Simulation summary

compound  symmetry  case  functional  remark  result
NiW$_3$B$_4$ (nickel tungsten boride)  Cm  shear strain of +3.6% between the [100] and [010] directions  r²SCAN  -  lowest zone-center optical phonon frequency (negative if imaginary) 97.56 cm^-1
Cd2Hg2ZnSe5  Cm  -1.5% biaxial strain in the (001) plane  r²SCAN  without LO-TO splitting  highest Γ-point phonon frequency 209 cm^-1
AgAlCl$_4$ (silver aluminum chloride)  I-4  -  PET-OMAD-S+D3(BJ) (machine-learned potential)  doubtful: it relaxed to a cell whose proportions differ from the given one's by over 8%  enthalpy of formation -1.2 eV atom⁻¹
Sr2LaCu  P4mm  on the lattice of Ca2LaCu  r²SCAN  doubtful  basal-plane ρ$_e$-ph at 300 K 156.2 μΩ cm; c-axis ρ$_e$-ph at 300 K 197.7 μΩ cm; electron-phonon interaction constant lambda 1.177; electron mean free path at 300 K 1.173 nm
V$_2$Ru$_3$Zn intermetallic  P4/mmm  uniaxial strain ∥ [001]: -1.6%  r²SCAN  -  mean ε$_{trans}$ 0.467 %
CGe$_3$SnZr$_3$  P3m1  -  HSE  -  enthalpy of formation 0.3 eV atom⁻¹
ordered Al$_{1.5}$Ga$_{0.5}$CO  Fmm2  uniaxial strain ∥ [010]: -0.8%  AM05  doubtful  ⟨ε$_∞$⟩ 5.729; zero-frequency electronic refractive index (directional average) 2.393
CoCrO$_3$ (cobalt chromium oxide)  R-3  -  SOGGA  -  magnetic moment 0.6 μB per atom
CdNSY  R-3m  -  HSE06+D3(BJ)  -  theoretical energy gap 1.4 eV
Cs$_3$PS$_3$  R3m  uniaxial strain ∥ [1-100]: +1.5%  HSE  -  mean atomic volume 36 Å³ per atom
Te2Se  R3m  -3% biaxial strain in the (0001) plane, other dimensions held  DFT-LDA  -  strain energy 17.36 meV/atom; ⟨σ$_∥$⟩ (tension positive) -3.321 GPa
Cd$_2$Pb$_2$SnS$_5$ (cadmium lead tin sulfide)  R3m  -  GGA-PBEsol  -  lowest zone-center optical phonon frequency (negative if imaginary) 37.12 cm^-1
K2RbYI6  R3  -  SevenNet-l3i5 (machine-learned potential)  -  mean atomic volume 52 Å³ per atom
S$_2$Se$_2$SnW  P-6m2  -  rVV10  -  mean atomic volume 22 Å³ per atom
Zn2Mg2SeTe3  R3m  -  GGA-PBEsol  without LO-TO splitting  highest Γ-point phonon frequency 288 cm^-1
NbGa intermetallic  Cmcm  (010)-plane biaxial strain: -1.5%, cell clamped out of plane  GGA-PBEsol  without LO-TO splitting  highest Γ-point phonon frequency 322 cm^-1
ordered Hg$_{0.75}$Zn$_{0.25}$S$_{0.75}$Se$_{0.25}$  Pm  -  mBJ  -  direction-averaged hole mass m$_h$ (harmonic mean) 0.345 m_0
Sr4SSe3  P4/mmm  -  r²SCAN  -  static dielectric constant κ 11
NiPt$_2$Au$_9$ intermetallic  C2/m  -  PET-OMat-S (machine-learned potential)  -  bulk modulus 154 GPa
CsKSe (cesium potassium selenide)  P4/nmm  -  sX-LDA  -  electron band mass 0.27 m_0
LaAg4In  Cmmm  -  PBEsol+D3(BJ)  -  average DOS within approximately ±0.2 eV of the Fermi level 0.496 states/eV per atom
La2InGa3Al4  Amm2  +1.6% uniaxial strain along [001], other dimensions held  vdW-DF3-opt2  -  average DOS within approximately ±0.2 eV of the Fermi level 0.498 states/eV per atom
Sr4SeTe3  Cmmm  on the lattice of Ca4SeTe3  TPSSh  -  theoretical min. direct gap 1.897 eV
L12 Al$_3$Ti  Pm-3m  shear strain of +1.5% between the [110] and [001] directions  EAM (force field)  -  lowest zone-center optical phonon frequency (negative if imaginary) 229.2 cm^-1